First-principles data

Task: estimate the PET-OMat-S (machine-learned potential) result for Ni2CuAl4 in R3m.
Answer: B$_0$ 118 GPa

Task: estimate the SevenNet-0 (machine-learned potential) result for CrWCo$_{10}$ in No. 8.
Answer: B$_0$ 172 GPa

Q: What does PET-OMat-S (machine-learned potential) give for Mg$_2$BeCd$_3$Te$_6$ in No. 156?
A: The B$_0$ is 37 GPa.

Q: What does PET-OMat-S (machine-learned potential) give for Ba$_2$SrGe$_6$ in No. 71?
A: The B$_0$ is 31 GPa.

Task: estimate the PET-OMat-S (machine-learned potential) result for In$_2$GaPAs$_2$ in No. 6.
Answer: B$_0$ 54 GPa

Task: estimate the PET-MAD-S 1.6+D3(BJ) (machine-learned potential) result for InAl4P2Sb3 in Cm.
Answer: B$_0$ 60 GPa

Q: What does PET-MAD-S 1.6 (machine-learned potential) give for AgSbF$_4$ in No. 123?
A: The B$_0$ is 86 GPa.

Q: What does MACE-MPA-0 (machine-learned potential) give for Ta$_3$NbCo$_8$Al$_4$ in No. 221?
A: The B$_0$ is 232 GPa.

Task: estimate the DFT (PBEsol) result for BaCaNi$_4$Ge$_2$ in No. 187.
Answer: B$_0$ 78 GPa

Q: What does DFT (PBEsol) give for Ti2MoCu in Fm-3m?
A: The B$_0$ is 170 GPa.

Q: What does MACE-MPA-0 (machine-learned potential) give for RhCo$_8$ in No. 139?
A: The B$_0$ is 201 GPa.

Task: estimate the DFT (PBEsol) result for RhNiCuGa in No. 216.
Answer: B$_0$ 205 GPa